* adsorbate-free (111) surface of CoSi2 with Si/Co/Si as its top three atomic layers, surface Co atom (bonded to 7 Si, and to Si of the adsorbate; 0.4 Å below the adsorbate-free surface's top heavy atom) beside intact adsorbed SiH2(NEt2)2, areal coverage of 0.91 per square nanometer: r²SCAN+rVV10 (remark: partly dissociated, with a bond stretched by over 18%; at best metastable, as a reacted form is lower) shortest bond length Co-Si 2.29 Å, longest bond length Co-Si 2.43 Å, bond length Co-Si (to the adsorbate) 2.33 Å
* Ru(10-11) with adsorbed HCO: r²SCAN+rVV10//rev-vdW-DF2 (remark: the same calculation in rev-vdW-DF2 missed its lab check) formation energy (against CH4(g), H2O(g) and H2(g)) 0.62 eV
* hydroxylated monoclinic ZrO2(-111) with 4.5 bridging OH nm⁻², reaction HfCp2Me2 → Hf(C5H5)2Me* + Me* (HfCp2Me2 = bis(cyclopentadienyl)dimethylhafnium), 1.33 nm² surface unit cell: r²SCAN+rVV10 (remark: not checked against measurements) reaction energy (from the separated reactants to the adsorbed products, with the surface annealed) -1.25 eV
* single Ru adatom on the Co(0001) surface whose outermost layer is one-quarter Al: RPBE (remark: not checked against measurements; the added element's arrangement is assumed) hopping diffusion barrier in the easiest direction 0.576 eV